Calculated properties

Q: What does a hydrogen-like model (on r2SCAN+rVV10's band mass) give for Li on Zn's site in Zn2TeSe (space group P-4m2) (remark: a hydrogen-like estimate)?
A: The acceptor transition level relative to the valence band maximum is 0.07 eV and the deepest defect level measured from the nearest band edge is 0.07 eV.

Q: What does DD-RSH-CAM, as a correction to r2SCAN+rVV10 give for a (001)-oriented surface of ordered In0.125Ga0.875N (space group Cm) (remark: from the mean of two faces 0.7 eV apart)?
A: The electron affinity (EA) from the DD-RSH-CAM hybrid functional is 3.26 eV and the ionisation energy of the most stable surface (DD-RSH-CAM) is 6.37 eV.

Q: What does r2SCAN give for ScRuGe (space group P-62m)?
A: The ΔE_f is -0.85 eV/atom.

Q: What does DD-RSH-CAM with spin-orbit coupling give for TiSn2O6 (space group P42/mnm)?
A: The calculated difference between the lowest direct and fundamental band gaps (E_dir − E_g) in DD-RSH-CAM is 0.00 eV.

Q: What does r2SCAN give for BiGeTe3 (space group P-31m)?
A: The net magnetization is 0.00 μB per atom.

Q: What does r2SCAN give for Ti4CH3 (space group R-3m)?
A: The V/N is 9.5 Å³/atom.

Q: What does r2SCAN give for G-phase Zr6Co7Al16?
A: The net magnetization is 0.25 μB per atom.

Task: estimate the r2SCAN result for Ti2GeO6 (space group P321) (NM calculation).
Answer: V/N 10.0 Å³/atom

Task: estimate the r2SCAN result for Sc2AgSe (space group P63/mmc).
Answer: ΔE_f -0.92 eV/atom

Task: estimate the a hydrogen-like model (on r2SCAN's band mass) result for P on Sn's site in ZnIn2SnSb4 (space group I-42m) (remark: a hydrogen-like estimate).
Answer: donor level below the CBM (HSE06) 0.00 eV and min(E_T − E_V, E_C − E_T) for the deepest defect level in HSE06 0.00 eV

Task: estimate the the study of adsorption in HSE06+D4 (starting from r2SCAN's structures) result for a (0001)-oriented surface of Sr2IrSi (space group R3m).
Answer: E_ads of CO (HSE06+D4) -0.84 eV

Task: estimate the r2SCAN result for Gd2ZrO5 (space group Pnma).
Answer: shear modulus μ 62 GPa and elastic modulus (E) 159 GPa

Q: What does the study of a defect (r2SCAN, against HSE06's band edges) give for the point defect Pd(Sc) in Sc3Ga5O12 (space group Ia-3d)?
A: The energy of formation of the defect with the Fermi energy at the gap centre, in the growth limit that favours it is 1.52 eV and the defect formation energy at mid-gap on the lowest-energy site under the most favorable growth conditions is 1.52 eV.

Q: What does r2SCAN give for a neutral O vacancy in YBi3Ru4O14 (space group R-3m) (O-rich)?
A: The energy of formation is 2.98 eV.

Q: What does r2SCAN give for D019 Fe3Ge?
A: The shear modulus μ is 57 GPa and the elastic modulus (E) is 151 GPa.

Q: What does optB86b-vdW give for InSiS3 (space group P-31m)?
A: The calculated density is 3.63 g cm⁻³ and the decomposition energy (negative if stable) is 2 meV/atom.

Q: What does r2SCAN+rVV10 give for BaLa3Te4 (space group R-3m)?
A: The net magnetization is 0.00 μB per atom.

Q: What does HSE06, as a correction to r2SCAN+rVV10 give for a (100)-oriented surface of Na3SbSe3 (space group P213) (remark: about 0.6 eV more on a face of like energy)?
A: The ionisation potential at the HSE06 level is 5.17 eV and the electron affinity (EA) from the HSE06 hybrid functional is 2.46 eV.

Task: estimate the r2SCAN+rVV10, at 300 K with vibrations result for CaZrBi (space group P4/nmm).
Answer: r2SCAN volume at 300 K including vibrational effects 27.84 Å³/atom

Task: estimate the r2SCAN result for a (011)-oriented surface of W2Mo3Si3 (space group Ibam).
Answer: γ_surf 2.40 J/m^2

Q: What does HSE06 give for ordered Ga0.75Al0.25P (space group I-42m)?
A: The minimum anti-site pair energy is -0.01 eV.

Q: What does r2SCAN+rVV10 give for Cu2Cd3Cl8 (space group C2/m)?
A: The calculated density is 4.22 g cm⁻³, the decomposition energy (negative if stable) is 12 meV/atom and the E_coh is 2.92 eV/atom.

Q: What does r2SCAN give for ThZr2Co9 (space group R-3m)?
A: The ΔE_f is -0.14 eV/atom.

Q: What does r2SCAN+rVV10 give for Sc2Ti2O7 (space group I-4)?
A: The V/N is 10.9 Å³/atom.